Within optB86b-vdW, a (100) slab of Cu2Sb-type manganese aluminum germanide (7.7 Å slab) (remark: doubtful: it includes the strain energy of another functional's geometry) is found to have a surface energy σ of 1.67 J m⁻². Within GGA-PBEsol, a (101̄0) slab of ZnNiTe₂ in P3̄m1 (14.6 Å slab) is found to have a surface energy σ of 0.40 J m⁻². A (110) slab of copper diphosphide (CuP₂) in P2₁/c (7.1 Å slab) was studied in PET-OMAD-S+D3(BJ) (machine-learned potential), where its surface energy σ equals 1.21 J m⁻². A (110) slab of RuNiAgAl₂ in I4mm (4.2 Å slab) was studied in GGA-PBE (remark: doubtful: it includes the strain energy of another functional's geometry), where its surface energy σ equals 1.67 J m⁻². A (112̄0) slab of Sc₂Ni₂SnTe in R3m (4.3 Å slab) was studied in PET-OMat-S (machine-learned potential), where its surface energy σ equals 1.17 J m⁻². Within LDA, a (112̄0) slab of SrAgAs in P6₃/mmc (6.7 Å slab) is found to have a surface energy σ of 1.08 J m⁻². A (112̄0) slab of MgZn₃O₄ in P3m1 (6.5 Å slab) was studied in PBE+D3(BJ) (remark: doubtful: it includes the strain energy of another functional's geometry), where its surface energy σ equals 1.54 J m⁻². A (100) slab of Ta₅VC₆ in C2/m (6.6 Å slab) was studied in GGA-PBE (remark: doubtful: it includes the strain energy of another functional's geometry), where its surface energy σ equals 1.42 J m⁻². Within LDA, a (100) slab of bismuth oxysulfide (Bi₂O₂S) in I4/mmm (3.8 Å slab) is found to have a surface energy σ of 0.54 J m⁻². The (11-20) surface of Al2NP in R3m (10.3 Å film) was studied in PET-OMat-S (machine-learned potential), where its surface energy σ equals 0.35 J m⁻². A (001) slab of W₂Mo in I4/mmm (14.2 Å slab) was studied in GGA-PBEsol, where its surface energy σ equals 4.36 J m⁻². Within GGA-PBEsol, a (101̄0) slab of TiCrC₂ in R3̄m (5.1 Å slab) (remark: doubtful: it includes the strain energy of another functional's geometry) is found to have a surface energy σ of 3.33 J m⁻².